Relaxed structures from a DFT study of an adatom of Ni on free-standing monolayer SnS (puckered)

They can include metastable forms and reference structures, such as a clean host or a free molecule. Learned potentials proposed many of the starting structures, and made any amorphous part.

A slab (NiS50Sn50, charge -1, net moment 1 μB), relaxed in rev-vdW-DF2:
101
Lattice="20.2639 0 0 0 21.2164 0 0 0 19" pbc="T T F"
Ni 18.236 18.378 7.394
Sn 16.371 16.931 8.184
Sn 20.101 16.931 8.185
Sn 0.092 0.207 8.446
Sn 16.115 0.207 8.446
Sn 4.048 0.055 8.491
Sn 8.104 0.056 8.522
Sn 12.16 0.055 8.491
Sn 0.013 12.722 8.509
Sn 16.195 12.722 8.509
Sn 4.03 16.933 8.453
Sn 12.178 16.933 8.453
Sn 8.104 16.992 8.502
Sn 8.104 4.34 8.625
Sn 0.017 4.354 8.597
Sn 4.085 4.353 8.611
Sn 12.123 4.354 8.61
Sn 16.191 4.354 8.597
Sn 0.009 8.543 8.617
Sn 16.199 8.543 8.617
Sn 4.077 8.555 8.645
Sn 12.131 8.554 8.645
Sn 8.104 12.694 8.6
Sn 4.031 12.796 8.577
Sn 12.177 12.795 8.576
Sn 8.104 8.586 8.672
S 2.137 15.038 8.812
S 14.071 15.038 8.812
S 18.236 15.075 8.781
S 2.013 19.5 8.757
S 6.078 19.472 8.843
S 10.13 19.472 8.843
S 14.195 19.5 8.757
S 18.236 2.566 8.912
S 18.236 10.934 8.938
S 6.084 15.195 8.894
S 10.124 15.195 8.894
S 18.236 19.808 8.916
S 6.091 2.53 8.951
S 10.117 2.53 8.951
S 2.055 2.562 8.964
S 14.153 2.562 8.964
S 18.236 6.749 8.994
S 2.039 6.755 9.015
S 14.169 6.754 9.015
S 2.044 10.949 8.973
S 6.11 10.919 9.043
S 10.097 10.919 9.043
S 14.164 10.949 8.973
S 6.078 6.75 9.052
S 10.129 6.749 9.052
S 16.285 17.323 10.814
S 20.187 17.323 10.815
S 0.027 0.406 11.036
S 16.181 0.405 11.036
S 4.009 17.342 11.002
S 12.199 17.341 11.002
S 4.042 0.341 11.068
S 8.104 0.338 11.097
S 12.165 0.341 11.068
S 16.213 13.103 11.061
S 20.259 13.103 11.061
S 8.104 17.349 11.055
S 0 4.621 11.17
S 4.058 4.616 11.186
S 8.104 4.603 11.205
S 12.15 4.615 11.186
S 16.208 4.621 11.17
S 4.041 8.871 11.216
S 12.167 8.87 11.216
S 16.213 8.87 11.18
S 20.259 8.87 11.18
S 4.083 13.077 11.158
S 8.104 13.132 11.153
S 12.125 13.076 11.157
S 8.104 8.815 11.254
Sn 1.935 19.105 11.305
Sn 14.273 19.105 11.305
Sn 2.028 14.9 11.375
Sn 14.18 14.899 11.375
Sn 18.236 14.937 11.378
Sn 18.236 19.022 11.445
Sn 6.045 19.131 11.403
Sn 10.164 19.131 11.403
Sn 6.067 2.129 11.495
Sn 10.142 2.129 11.496
Sn 18.236 2.148 11.461
Sn 2.039 2.154 11.516
Sn 14.168 2.154 11.516
Sn 2.023 10.677 11.543
Sn 14.185 10.677 11.543
Sn 18.236 10.681 11.511
Sn 6.077 14.914 11.471
Sn 10.132 14.914 11.472
Sn 2.039 6.402 11.572
Sn 6.097 6.41 11.606
Sn 10.112 6.41 11.606
Sn 14.169 6.402 11.572
Sn 18.236 6.411 11.556
Sn 6.078 10.649 11.596
Sn 10.13 10.649 11.597

A slab (NiS50Sn50, charge -2), relaxed in r2SCAN+rVV10:
101
Lattice="19.7938 0 0 0 21.7673 0 0 0 19" pbc="T T F"
Sn 3.986 13.05 7.619
Sn 7.919 13.074 7.594
Sn 11.854 13.051 7.619
Sn 7.92 17.374 7.63
Sn 0.02 13.064 7.671
Sn 15.82 13.063 7.672
Sn 3.963 17.432 7.679
Sn 11.877 17.43 7.677
Sn 4.015 8.643 7.822
Sn 7.92 8.556 7.835
Sn 11.824 8.644 7.821
Sn 0.032 8.706 7.827
Sn 15.809 8.707 7.827
Sn 15.874 17.471 7.794
Sn 19.758 17.473 7.796
Sn 7.92 0.036 7.977
S 5.942 15.615 8.004
S 9.895 15.612 8.003
Sn 3.954 0.006 8.094
Sn 11.885 0.002 8.089
Sn 15.85 4.343 8.097
Sn 19.786 4.342 8.102
S 1.989 11.322 8.11
S 5.943 11.323 8.07
S 9.896 11.325 8.071
S 13.85 11.322 8.11
S 17.817 11.346 8.125
S 1.957 15.715 8.09
S 13.882 15.713 8.091
Sn 0.036 21.67 8.098
Sn 15.799 21.667 8.088
Sn 7.92 4.25 8.201
S 17.817 15.665 8.153
S 5.966 20.032 8.223
S 9.874 20.03 8.223
Sn 3.801 4.214 8.291
Sn 12.04 4.213 8.289
S 2.04 19.891 8.302
S 13.797 19.885 8.298
S 5.938 6.864 8.375
S 9.902 6.864 8.374
S 2.013 7.011 8.376
S 13.826 7.013 8.375
S 17.818 7.041 8.374
S 5.867 2.568 8.641
S 9.974 2.568 8.641
S 17.816 2.683 8.618
S 17.815 19.957 8.593
S 1.756 2.588 8.912
S 14.086 2.588 8.911
S 3.975 13.524 10.122
S 7.919 13.512 10.098
S 11.863 13.524 10.123
S 7.919 17.719 10.135
S 0.029 13.507 10.187
S 15.812 13.508 10.188
S 4.036 17.707 10.198
S 11.803 17.704 10.196
S 7.92 9.242 10.288
S 0.018 9.296 10.312
S 4.003 9.261 10.296
S 11.836 9.262 10.296
S 15.822 9.296 10.312
S 0.038 17.713 10.342
S 15.801 17.711 10.341
Ni 17.814 21.515 10.398
S 7.921 0.293 10.536
S 3.996 0.124 10.611
S 11.845 0.122 10.606
S 0.009 5.101 10.578
S 15.831 5.104 10.574
Sn 5.975 11.025 10.624
Sn 9.864 11.025 10.624
Sn 2.025 15.266 10.619
Sn 5.964 15.308 10.554
Sn 9.874 15.309 10.553
Sn 13.814 15.266 10.62
S 0.165 21.695 10.642
S 15.669 21.694 10.632
S 7.92 4.82 10.68
S 3.928 4.906 10.732
S 11.913 4.907 10.729
Sn 2.033 11.022 10.657
Sn 13.807 11.022 10.657
Sn 17.817 11.032 10.671
Sn 17.818 15.202 10.663
Sn 5.917 19.5 10.743
Sn 9.921 19.496 10.742
Sn 5.949 6.59 10.939
Sn 9.891 6.59 10.938
Sn 2.027 6.76 10.939
Sn 13.814 6.761 10.938
Sn 17.817 6.837 10.928
Sn 2.003 19.537 10.853
Sn 13.837 19.536 10.85
Sn 5.838 1.881 11.103
Sn 10.005 1.879 11.102
Sn 17.816 2.251 11.14
Sn 17.815 19.119 11.25
Sn 1.053 2.368 11.406
Sn 14.79 2.365 11.402

A slab (NiS50Sn50, charge -2), relaxed in rev-vdW-DF2:
101
Lattice="20.2639 0 0 0 21.2164 0 0 0 19" pbc="T T F"
Ni 18.237 18.396 7.351
Sn 16.402 16.937 8.113
Sn 20.069 16.936 8.112
Sn 4.014 0.044 8.537
Sn 12.193 0.044 8.537
Sn 0.045 0.165 8.513
Sn 16.163 0.166 8.513
Sn 0.005 12.731 8.519
Sn 16.202 12.731 8.519
Sn 4.016 16.925 8.469
Sn 12.193 16.925 8.469
Sn 8.104 16.99 8.526
Sn 8.104 0.06 8.572
Sn 8.104 12.674 8.63
Sn 4.014 12.807 8.582
Sn 12.194 12.807 8.582
Sn 0.016 4.347 8.658
Sn 4.073 4.348 8.667
Sn 8.104 4.344 8.688
Sn 12.134 4.348 8.666
Sn 16.192 4.347 8.658
Sn 0.008 8.547 8.657
Sn 16.199 8.547 8.657
Sn 4.078 8.558 8.689
Sn 8.104 8.592 8.727
Sn 12.129 8.558 8.689
S 18.235 15.081 8.748
S 2.177 14.985 8.799
S 14.031 14.985 8.8
S 1.997 19.478 8.783
S 14.211 19.479 8.784
S 6.087 15.198 8.907
S 10.122 15.198 8.907
S 6.071 19.479 8.87
S 10.137 19.479 8.87
S 6.088 2.529 8.996
S 10.119 2.53 8.996
S 2.049 2.557 9.012
S 14.158 2.558 9.012
S 18.236 2.566 8.978
S 18.236 6.753 9.039
S 2.046 10.944 8.984
S 14.162 10.944 8.985
S 18.236 10.934 8.955
S 18.235 19.724 8.978
S 6.073 6.743 9.099
S 10.134 6.743 9.099
S 2.038 6.757 9.057
S 14.17 6.757 9.057
S 6.126 10.894 9.079
S 10.081 10.894 9.08
S 16.301 17.27 10.859
S 20.17 17.27 10.857
S 4.003 17.326 11.021
S 12.206 17.327 11.021
S 4.037 0.334 11.115
S 8.104 0.328 11.148
S 12.171 0.335 11.115
S 0.021 0.394 11.106
S 16.186 0.395 11.106
S 16.211 13.099 11.068
S 20.261 13.1 11.068
S 8.104 17.346 11.079
S 0 4.63 11.229
S 4.053 4.617 11.24
S 12.154 4.617 11.24
S 16.208 4.63 11.229
S 16.214 8.886 11.216
S 20.257 8.886 11.216
S 4.097 13.061 11.17
S 8.104 13.129 11.178
S 12.11 13.06 11.17
S 8.104 4.6 11.265
S 8.104 8.798 11.31
S 4.036 8.883 11.257
S 12.171 8.883 11.257
Sn 1.894 19.056 11.329
Sn 14.313 19.056 11.33
Sn 2.013 14.895 11.364
Sn 14.195 14.895 11.365
Sn 18.235 14.994 11.371
Sn 6.034 19.119 11.423
Sn 10.173 19.119 11.423
Sn 6.057 2.118 11.536
Sn 10.151 2.118 11.536
Sn 18.236 2.124 11.524
Sn 18.236 10.707 11.53
Sn 6.069 14.908 11.483
Sn 10.139 14.908 11.483
Sn 18.235 18.947 11.539
Sn 2.031 2.139 11.563
Sn 14.176 2.139 11.563
Sn 2.041 6.41 11.614
Sn 6.098 6.418 11.649
Sn 10.109 6.418 11.649
Sn 14.167 6.41 11.614
Sn 18.236 6.42 11.599
Sn 2.015 10.708 11.558
Sn 6.075 10.657 11.63
Sn 10.132 10.657 11.63
Sn 14.193 10.708 11.558
